Calculated properties

- AgMnPdO4 in Imma: r2SCAN+U 4d-projected electron count per Ag site in the occupied bands 9.7, centroid of the occupied Ag 4d PDOS (E_VBM = 0) -2.30 eV, 3d-projected electron count per Mn site in the occupied bands 4.9, centroid of the occupied Mn 3d PDOS (E_VBM = 0) -4.13 eV, 4d-projected electron count per Pd site in the occupied bands 7.9, centroid of the occupied Pd 4d PDOS (E_VBM = 0) -4.29 eV
- MgPtCu2 in I-4m2: r2SCAN 5d-projected electron count per Pt site in the occupied bands 9.4, centre of gravity of the occupied Pt 5d states with respect to the Fermi energy -3.36 eV, 3d-projected electron count per Cu site in the occupied bands 9.8, centre of gravity of the occupied Cu 3d states with respect to the Fermi energy -2.87 eV
- Ni2RhAu in P4/mmm: r2SCAN 3d-projected electron count per Ni site in the occupied bands 8.8, centre of gravity of the occupied Ni 3d states with respect to the Fermi energy -1.87 eV, 4d-projected electron count per Rh site in the occupied bands 8.3, centre of gravity of the occupied Rh 4d states with respect to the Fermi energy -2.98 eV, 5d-projected electron count per Au site in the occupied bands 9.7, centre of gravity of the occupied Au 5d states with respect to the Fermi energy -4.88 eV
- Co4Ni7Pt in P-1: r2SCAN 3d-projected electron count per Co site in the occupied bands 7.7, centre of gravity of the occupied Co 3d states with respect to the Fermi energy -2.95 eV, 3d-projected electron count per Ni site in the occupied bands 8.8, centre of gravity of the occupied Ni 3d states with respect to the Fermi energy -2.32 eV, 5d-projected electron count per Pt site in the occupied bands 9.0, centre of gravity of the occupied Pt 5d states with respect to the Fermi energy -4.35 eV
- AgSbSe2F6 in C2/c: r2SCAN 4d-projected electron count per Ag site in the occupied bands 9.9, centroid of the occupied Ag 4d PDOS (E_VBM = 0) -1.75 eV, 5s-projected electron count per Sb site in the occupied bands 0.6, centroid of the occupied Sb 5s PDOS (E_VBM = 0) -10.28 eV, 5p-projected electron count per Sb site in the occupied bands 0.8, centroid of the occupied Sb 5p PDOS (E_VBM = 0) -7.12 eV
- KLi2LaCl6 in R3: r2SCAN+rVV10 3p-projected electron count per K site in the occupied bands 6.0, centroid of the occupied K 3p PDOS (E_VBM = 0) -10.90 eV, 5d-projected electron count per La site in the occupied bands 1.5, 4f-projected electron count per La site in the occupied bands 0.2, centroid of the occupied La 4f PDOS (E_VBM = 0) -0.85 eV, 3p-projected electron count per Cl site in the occupied bands 5.6
- Ba2Mg2GeSi in P4mm: r2SCAN 5p-projected electron count per Ba site in the occupied bands 6.0, centre of gravity of the occupied Ba 5p states with respect to the Fermi energy -14.12 eV, 4s-projected electron count per Ge site in the occupied bands 1.7, centre of gravity of the occupied Ge 4s states with respect to the Fermi energy -7.98 eV, 4p-projected electron count per Ge site in the occupied bands 4.4, centre of gravity of the occupied Ge 4p states with respect to the Fermi energy -1.72 eV
- Zr3Fe8Ga in P3m1: r2SCAN 4p-projected electron count per Ga site in the occupied bands 2.6, centre of gravity of the occupied Ga 4p states with respect to the Fermi energy -3.24 eV
- ZnGeO3 (zinc metagermanate) in C2/c: r2SCAN 3d-projected electron count per Zn site in the occupied bands 9.9, centroid of the occupied Zn 3d PDOS (E_VBM = 0) -3.99 eV, 4s-projected electron count per Ge site in the occupied bands 0.5, centroid of the occupied Ge 4s PDOS (E_VBM = 0) -7.71 eV, 4p-projected electron count per Ge site in the occupied bands 1.0, centroid of the occupied Ge 4p PDOS (E_VBM = 0) -4.56 eV
- LaYSc2 in Fm-3m: r2SCAN 5d-projected electron count per La site in the occupied bands 2.8, centre of gravity of the occupied La 5d states with respect to the Fermi energy -1.10 eV, 4f-projected electron count per La site in the occupied bands 0.1, centre of gravity of the occupied La 4f states with respect to the Fermi energy -0.39 eV, 4d-projected electron count per Y site in the occupied bands 2.2, centre of gravity of the occupied Y 4d states with respect to the Fermi energy -0.89 eV
- BaMgInSn2 in I-4m2: r2SCAN 5p-projected electron count per Ba site in the occupied bands 6.0, centre of gravity of the occupied Ba 5p states with respect to the Fermi energy -14.21 eV, 5s-projected electron count per In site in the occupied bands 1.2, centre of gravity of the occupied In 5s states with respect to the Fermi energy -5.99 eV, 5p-projected electron count per In site in the occupied bands 2.4, centre of gravity of the occupied In 5p states with respect to the Fermi energy -3.41 eV
- Ag5Al3 in Fmm2: r2SCAN 4d-projected electron count per Ag site in the occupied bands 9.8, centre of gravity of the occupied Ag 4d states with respect to the Fermi energy -5.47 eV, 3p-projected electron count per Al site in the occupied bands 2.5, centre of gravity of the occupied Al 3p states with respect to the Fermi energy -3.93 eV
- La6NiAg2 in P21/c: r2SCAN 4d-projected electron count per Ag site in the occupied bands 9.7, centre of gravity of the occupied Ag 4d states with respect to the Fermi energy -5.27 eV
- CuAgAuZn in I-4m2: r2SCAN 3d-projected electron count per Zn site in the occupied bands 10, centre of gravity of the occupied Zn 3d states with respect to the Fermi energy -7.78 eV
- TbMo2SbO9 in C2/c: r2SCAN 5p-projected electron count per Sb site in the occupied bands 1.5, centroid of the occupied Sb 5p PDOS (E_VBM = 0) -3.11 eV, 2p-projected electron count per O site in the occupied bands 4.8, centroid of the occupied O 2p PDOS (E_VBM = 0) -2.60 eV
- Cs6Cl5F in C2/m: r2SCAN+rVV10 5p-projected electron count per Cs site in the occupied bands 6.0, centroid of the occupied Cs 5p PDOS (E_VBM = 0) -5.87 eV, 3p-projected electron count per Cl site in the occupied bands 5.8, centroid of the occupied Cl 3p PDOS (E_VBM = 0) -0.31 eV, 2p-projected electron count per F site in the occupied bands 5.9, centroid of the occupied F 2p PDOS (E_VBM = 0) -0.69 eV
- CdTiTeO6 in P-31c: r2SCAN 5p-projected electron count per Te site in the occupied bands 1.2, centroid of the occupied Te 5p PDOS (E_VBM = 0) -5.09 eV, 2p-projected electron count per O site in the occupied bands 5.0, centroid of the occupied O 2p PDOS (E_VBM = 0) -2.25 eV
- AgInMo2O8 (silver indium molybdate) in C2: r2SCAN 4d-projected electron count per Ag site in the occupied bands 9.8, centre of gravity of the occupied Ag 4d states with respect to the Fermi energy -2.24 eV, 5s-projected electron count per In site in the occupied bands 0.5, centre of gravity of the occupied In 5s states with respect to the Fermi energy -7.57 eV, 5p-projected electron count per In site in the occupied bands 0.7, centre of gravity of the occupied In 5p states with respect to the Fermi energy -6.17 eV
- Mg2Ir5B2As in P4/mbm: r2SCAN 4p-projected electron count per As site in the occupied bands 3.5, centre of gravity of the occupied As 4p states with respect to the Fermi energy -5.88 eV
- Ba2AlSbSe5 in Cmc21: r2SCAN+rVV10 5p-projected electron count per Ba site in the occupied bands 6.0, centroid of the occupied Ba 5p PDOS (E_VBM = 0) -12.58 eV, 3p-projected electron count per Al site in the occupied bands 1.7, 5s-projected electron count per Sb site in the occupied bands 1.9, centroid of the occupied Sb 5s PDOS (E_VBM = 0) -7.98 eV, 5p-projected electron count per Sb site in the occupied bands 2.4
- FrLiCdPo2 in I-4m2: r2SCAN+rVV10 4d-projected electron count per Cd site in the occupied bands 10, centroid of the occupied Cd 4d PDOS (E_VBM = 0) -8.35 eV, 6p-projected electron count per Po site in the occupied bands 5.1, centroid of the occupied Po 6p PDOS (E_VBM = 0) -1.41 eV
- BaFeSn3 in I4mm: r2SCAN 5p-projected electron count per Sn site in the occupied bands 3.0, centre of gravity of the occupied Sn 5p states with respect to the Fermi energy -2.76 eV
- Pt6Sn2B in C2/m: r2SCAN 5d-projected electron count per Pt site in the occupied bands 9.0, centre of gravity of the occupied Pt 5d states with respect to the Fermi energy -3.74 eV, 5s-projected electron count per Sn site in the occupied bands 1.5, centre of gravity of the occupied Sn 5s states with respect to the Fermi energy -8.10 eV, 5p-projected electron count per Sn site in the occupied bands 2.4, centre of gravity of the occupied Sn 5p states with respect to the Fermi energy -4.99 eV
- La3PdSi2 in Pnma: r2SCAN 3p-projected electron count per Si site in the occupied bands 3.0, centre of gravity of the occupied Si 3p states with respect to the Fermi energy -1.74 eV